Calculated properties

## AuAlS2(10-10) (R-3m), 10.2 Å thick film
optB88-vdW results
remark: doubtful: it includes the strain energy of another functional's geometry
γ_surf: 1.17 J/m²

## Ti6Ir7Al16 (Fm-3m), Ti-site Ta, substituted fraction x = 1/6
mBEEF results
density of states within about 0.4 eV of the Fermi energy: 0.427 states/eV per atom

## SrPtIn (P31m), Cd substituting for In, 1 in 9
r2SCAN results
substitution energy E_sub: 0.33 eV

## ScRu2RhGa4 (R-3m), Ga-site Si (next to 6 Ga, 3 Rh, 4 Ru and 1 Sc), substituted fraction x = 1/16
PBEsol results
substitution energy E_sub: -0.33 eV